First-principles data

Task: estimate the DFT-PBEsol result for Li₈S₃O (Pm3̄m).
Answer: D_calc 1.762 g/cc, nearest-neighbor distance averaged over all atoms 2.239 Å, cell parameter a 5.407 Å, average nearest-neighbor distance around S (CN = 8) 2.397 Å and average nearest-neighbor distance around O (CN = 8) 2.186 Å

Task: estimate the DFT-r2SCAN result for Hf₃GeO₈ (P2).
Answer: D_calc 9.029 g/cc, nearest-neighbor distance averaged over all atoms 1.955 Å, cell parameter a 4.792 Å, unit-cell parameter b 5.558 Å, cell parameter along the c axis 5.086 Å and interaxial angle β in the conventional cell 91.94 deg

Task: estimate the DFT-PBEsol result for NaAgGa₂Te₄ (I4̄).
Answer: D_calc 5.120 g/cc, nearest-neighbor distance averaged over all atoms 2.687 Å, cell parameter a 6.561 Å, cell parameter along the c axis 11.76 Å, average nearest-neighbor distance around Ag (CN = 4) 2.786 Å and average nearest-neighbor distance around Na (CN = 4) 2.961 Å

Task: estimate the r2SCAN+D3(BJ) result for ZrTiNi4Te6 (Pm).
Answer: D_calc 6.879 g/cc, nearest-neighbor distance averaged over all atoms 2.541 Å, cell parameter a 7.309 Å, unit-cell parameter b 3.845 Å, cell parameter along the c axis 10.15 Å and interaxial angle β in the conventional cell 105.4 deg

Q: What does DFT-PBEsol give for La₂OSe₂ (Cmcm)?
A: The D_calc is 6.272 g/cc, the nearest-neighbor distance averaged over all atoms is 2.667 Å, the cell parameter a is 4.066 Å, the unit-cell parameter b is 13.06 Å, the cell parameter along the c axis is 9.007 Å and the average nearest-neighbor distance around O (CN = 4) is 2.528 Å.

Task: estimate the DFT-r2SCAN result for SnGeSc4Te8 (C222).
Answer: D_calc 5.468 g/cc, nearest-neighbor distance averaged over all atoms 2.908 Å, cell parameter a 8.441 Å, unit-cell parameter b 11.86 Å, cell parameter along the c axis 8.443 Å and average nearest-neighbor distance around Ge (CN = 6) 2.946 Å

Task: estimate the DFT-PBEsol result for ordered Sn₀.₄Ge₀.₆S₀.₂Te₀.₈ (Cm).
Answer: D_calc 6.230 g/cc and average nearest-neighbor distance around Te (CN = 3) 2.902 Å

Q: What does DFT-r2SCAN give for CaFeRuSiP (Imm2)?
A: The D_calc is 5.479 g/cc, the nearest-neighbor distance averaged over all atoms is 2.442 Å, the average nearest-neighbor distance around Fe (CN = 4) is 2.292 Å and the average nearest-neighbor distance around Ru (CN = 4) is 2.292 Å.

Q: What does DFT-PBEsol give for ordered Mg₀.₅Zn₀.₂₅Cd₀.₂₅S (Cm)?
A: The D_calc is 3.316 g/cc, the nearest-neighbor distance averaged over all atoms is 2.393 Å, the cell parameter a is 13.22 Å, the unit-cell parameter b is 3.970 Å, the cell parameter along the c axis is 6.872 Å and the interaxial angle β in the conventional cell is 100.1 deg.

Task: estimate the DFT-HSE06 result for CsRb₄CuSb₂ (R3̄m).
Answer: D_calc 3.915 g/cc, nearest-neighbor distance averaged over all atoms 3.289 Å, cell parameter a 6.259 Å, cell parameter along the c axis 29.32 Å, average nearest-neighbor distance around Cs (CN = 8) 3.936 Å and average nearest-neighbor distance around Rb (CN = 8) 3.880 Å

Q: What does DFT-PBEsol give for chalcopyrite CdSnSb₂?
A: The D_calc is 5.749 g/cc, the nearest-neighbor distance averaged over all atoms is 2.805 Å, the cell parameter a is 6.517 Å, the cell parameter along the c axis is 12.91 Å and the average nearest-neighbor distance around Cd (CN = 4) is 2.797 Å.

Q: What does DFT-HSE06 give for ordered Ga₀.₇₅Al₀.₂₅P₀.₅Sb₀.₂₅As₀.₂₅ (P1)?
A: The D_calc is 4.477 g/cc, the nearest-neighbor distance averaged over all atoms is 2.411 Å, the cell parameter a is 7.705 Å, the unit-cell parameter b is 7.716 Å, the cell parameter along the c axis is 8.025 Å and the average nearest-neighbor distance around Sb (CN = 4) is 2.584 Å.